DFT results

When high-temperature clinoenstatite (MgSiO3) (C2/c) (at 2.5 GPa) is calculated with rigid-ion Morse (force field), the enthalpy relative to the Cm structure is -265.1 meV/atom.